{"compound": "monoclinic AlBN2", "space_group": "Pm, No. 6", "system": "-1% uniaxial strain along [100]", "method": "LDA", "remark": "doubtful: it relaxed to a cell whose proportions differ from the given one's by over 8%", "theoretical smallest direct gap [eV]": 2.735}
{"compound": "trigonal CdHg5S4Te2", "space_group": "P3m1, No. 156", "method": "SOGGA", "theoretical band gap [eV]": 0.00}
{"compound": "Mg5SSe4", "space_group": "R3m", "method": "PBEsol", "hole mass (harmonic mean over directions) [m_e]": 0.611, "shear modulus (Hill average) [GPa]": 15.52, "Young's modulus (Hill average) [GPa]": 42.13, "elastic constant C11 [GPa]": 75.21, "elastic constant C12 [GPa]": 38.53}
{"compound": "tetragonal AgMg2GaS4", "space_group": "I-42m, No. 121", "method": "LDA", "volume [Å³ per atom]": 21.2}
{"compound": "rhombohedral AuInAg", "space_group": "R-3m, No. 166", "method": "PBEsol", "volume [Å³ per atom]": 21.4}
{"compound": "1T-TaSe2", "space_group": "P-3m1", "system": "+2% uniaxial strain along [1-100]", "method": "rev-vdW-DF2", "remark": "without LO-TO splitting", "highest zone-center phonon frequency [cm⁻¹]": 256}
{"compound": "hexagonal Zr4AlAsN2", "space_group": "P-6m2, No. 187", "method": "PBEsol", "volume [Å³ per atom]": 15.8}
{"compound": "tetragonal Ti3Ir2Pt", "space_group": "P4/mmm, No. 123", "system": "-2.4% biaxial strain in the (001) plane", "method": "HSE06", "remark": "without LO-TO splitting", "highest zone-center phonon frequency [cm⁻¹]": 308}